{"compound": "gaseous RuEt(CO)⁺", "system": "singlet, rearranged, cation of: carbonyl(ethyl)ruthenium", "method": "PBE0-D3(BJ)//ωB97X-D3(BJ)", "remark": "a ground state's spin is unsure", "electronic energy of the triplet relative to the singlet [eV]": 0.08}
{"compound": "amorphous Al2O3 surface with an OH density of 7.2 nm⁻²", "system": "reaction O-H* + AlMe2(OiPr) → O-AlMe(OiPr)* + CH4 (AlMe2(OiPr) = isopropoxodimethylaluminium) at a full inhibitor layer of aniline (bound by aniline + OH* → C6H6N* + H2O; 4.5 per nm²), 10 Pa gas pressure, 1.11 nm² cell", "method": "transition-state theory on HSE06-D3(BJ)//r2SCAN+rVV10", "remark": "not checked against measurements; one patch of a glass that a learned potential made; the slab has a lower form; with estimated vibrations", "Arrhenius activation energy of the reaction from the adsorbed state (250 °C) [eV]": 1.23, "log10 of the rate constant of the reaction from the adsorbed state in s⁻¹ (250 °C)": -3.5, "log10 of the reaction probability per collision (250 °C)": -16.8}
{"compound": "the third transition state in the aqueous cleavage of the Si-N bond of Si(NH2)(OH)2-N(SiH3)2 (a cluster model of silicon nitride) by HF2⁻", "system": "3 further explicit waters, etchant at 1 mol/L, associative path; at this point: H transfer", "method": "ωB97M-V/SMD//B3LYP-D4", "Si-N Wiberg bond order (bond to the leaving group)": 0.42, "intrinsic atomic orbital charge on the central Si [e]": 1.85, "intrinsic atomic orbital charge on the leaving N [e]": -1.19}
{"compound": "the reaction AlBr* → Al* + Br* on Al/Sc-terminated Al3Sc(111)", "method": "r2SCAN+rVV10//rev-vdW-DF2", "remark": "this method puts whole depositions too far uphill", "reaction energy (each species adsorbed separately) [eV]": -0.09}